crystal  space group  system  theory  result  measured
In3SbSeS2  Pmm2  -  r2SCAN+rVV10  formation energy -0.5 eV per atom  -
RbAgHfTe3  P21/m  -  r2SCAN+rVV10  modulus of elasticity in shear 14 GPa; Young's modulus E 35 GPa  -
YCu<sub>6</sub>O<sub>8</sub>Cl  Fm-3m, cubic  -  DFT (r2SCAN)  average binding energy of interstitial Li 2.32 eV per atom; relative volume change on filling with lithium 11.1 %; average Li insertion potential vs. Li metal 2.32 V; lithium atoms accommodated per host formula unit 2; energy above the convex hull of competing phases when fully loaded with lithium 53 meV per atom  -
CsAlF4  I41/amd  -  hybrid DFT (HSE06)  theoretical band gap 9.0 eV  -
Mn<sub>2</sub>FeCl<sub>6</sub>  Pnnm, orthorhombic  -  hybrid DFT (HSE06)  theoretical E<sub>g</sub> (direct) 3.91 eV; theoretical density 3.14 g cm⁻³  -
BaReO2N  P4/mmm  no spin  DFT (r2SCAN)  theoretical density 9.52 g cm⁻³; cohesive energy per atom 5.75 eV per atom; DOS(E<sub>F</sub>) 0.38 per eV per atom  -
B-type lutetium oxide  -  -  DFT (r2SCAN)  formation energy -3.8 eV per atom  Lu2O3 (body-centred cubic, Ia-3): formation enthalpy = -448.9 kcal/mol (298.15 K)
Rb<sub>2</sub>NaTlW<sub>2</sub>O<sub>8</sub>  P-3m1, trigonal  -  hybrid DFT (HSE06)  theoretical E<sub>g</sub> (direct) 6.25 eV; theoretical density 5.57 g cm⁻³; formation energy with respect to competing phases 9 meV per atom  -
PbV2O6  Pnma  -  DFT (r2SCAN)  net magnetic moment μ 0.0 μB per atom  -
PdSnF<sub>8</sub>  C2/m, monoclinic  -  DFT (r2SCAN)  formation energy -1.9 eV per atom  -
LuRu<sub>2</sub>  Fd-3m, cubic  -  DFT (r2SCAN)  modulus of elasticity in shear 40 GPa; Young's modulus E 113 GPa  -
KNaO  Cmcm, orthorhombic  -  r2SCAN+rVV10  V/N 18 A^3/atom  -
V<sub>2</sub>BS  P6<sub>3</sub>/mmc, hexagonal  -  DFT (r2SCAN)  V/N 12 A^3/atom  -
WNiSi  Cmcm, orthorhombic  -  DFT (r2SCAN)  formation energy with respect to competing phases -77 meV per atom  -
MgMn<sub>3</sub>Fe<sub>8</sub>O<sub>16</sub>  P-4m2, tetragonal  transition: Curie  r2SCAN+U fit to orders, Monte Carlo  Curie point from a fit to magnetic orderings 474 K  Mn0.75Mg0.25Fe2O4 (alloy, Fd-3m): Curie temperature = 623 K (polycrystal)
Bi<sub>2</sub>HgSe<sub>4</sub>  Cmc2<sub>1</sub>, orthorhombic  -  r2SCAN+rVV10  V/N 28 A^3/atom  -